SrYGe (strontium yttrium germanide) (I4/mmm, no. 139), (001) face by r2SCAN → WF 2.20 eV
Ta-Re-Zn compound Ta2ReZn (Fm-3m, no. 225), (210) face by PBEsol → WF 4.30 eV
Ti5N2 (C2/c), (21-1) surface by r2SCAN → WF 3.21 eV
Co-Fe-Al compound Co2FeAl (Fm-3m, no. 225), (331) face by r2SCAN → WF 4.49 eV